Computed values

## HfSi$_{3}$C$_{4}$ (No. 156)
MACE-MPA-0 (machine-learned potential) results
second-order elastic constant C$_{11}$: 318.2 GPa
second-order elastic constant C$_{12}$: 121.6 GPa
second-order elastic constant C$_{13}$: 112.0 GPa
second-order elastic constant C$_{33}$: 328.9 GPa
second-order elastic constant C$_{44}$: -28.32 GPa

## Pt (Fm-3m)
GFN1-xTB (tight binding) results
second-order elastic constant C$_{11}$: 198.2 GPa
second-order elastic constant C$_{12}$: 190.8 GPa
second-order elastic constant C$_{44}$: -23.98 GPa
experiment: C11 = 347 GPa (fcc), C12 = 250.7 GPa (cubic, single crystal), C44 = 76.5 GPa (fcc)

## Sc$_{3}$BN$_{4}$ (No. 166)
PET-MAD-S 1.6 (machine-learned potential) results
remark: doubtful: the cell is unstable against strain in DFT
second-order elastic constant C$_{11}$: -411.5 GPa
second-order elastic constant C$_{12}$: 928.2 GPa
second-order elastic constant C$_{13}$: 118.1 GPa
second-order elastic constant C$_{33}$: 463.1 GPa
second-order elastic constant C$_{44}$: -430.4 GPa

## intermetallic SnPb (No. 225)
PET-OMat-S (machine-learned potential) results
second-order elastic constant C$_{11}$: 87.16 GPa
second-order elastic constant C$_{12}$: 15.33 GPa
second-order elastic constant C$_{44}$: -0.19 GPa